r2SCAN+rVV10 run on Hf3Sn in P63/mmc, (30-31) facet finished: work function = 4.13 eV